Simulation summary

[Monte Carlo on r²SCAN's valleys] AuLuO2 (space group R-3m, no. 166), bands: r2scan, direction: fastest, kelvin: 300, field: 300, length: 50: mean velocity of electrons over their first 50 nm at 300 kV/cm = 1.10 10⁷ cm/s, electron mobility along the field by Monte Carlo = 86 cm²/(V s)
[ensemble Monte Carlo (on r²SCAN's valleys corrected by HSE06)] α-copper gallium oxide (remark: with imaginary phonons left out): mean velocity of electrons over their first 50 nm at 300 kV/cm = 2.15 10⁷ cm/s, drift velocity of electrons at 300 kV/cm = 1.48 10⁷ cm/s
[ensemble Monte Carlo (on r²SCAN's valleys corrected by HSE06)] Ag2InGaO4 (space group C2/m): mean velocity of electrons over their first 50 nm at 300 kV/cm = 3.09 10⁷ cm/s, drift velocity of electrons at 300 kV/cm = 1.84 10⁷ cm/s
[ensemble Monte Carlo (on r²SCAN's valleys corrected by HSE06)] zinc silicate-II: mean velocity of electrons over their first 50 nm at 300 kV/cm = 1.379 10⁷ cm/s, drift velocity of electrons at 300 kV/cm = 1.43 10⁷ cm/s
[ensemble Monte Carlo (on r²SCAN's valleys corrected by HSE06)] SnIn2ZnO6 (space group R3, no. 146): mean velocity of electrons over their first 50 nm at 300 kV/cm = 2.74 10⁷ cm/s, drift velocity of electrons at 300 kV/cm = 2.82 10⁷ cm/s
[ensemble Monte Carlo (on r²SCAN's valleys corrected by HSE06)] SnGa2MgN4 (space group Pmn21, no. 31), bands: hse06, direction: fastest, kelvin: 300, field: 300, length: 50: mean velocity of electrons over their first 50 nm at 300 kV/cm = 3.88 10⁷ cm/s, electron mobility along the field by Monte Carlo = 2100 cm²/(V s)
[ensemble Monte Carlo (on r²SCAN's valleys corrected by HSE06)] delafossite copper aluminum oxide (space group R-3m, no. 166): mean velocity of electrons over their first 50 nm at 300 kV/cm = 1.60 10⁷ cm/s, drift velocity of electrons at 300 kV/cm = 1.62 10⁷ cm/s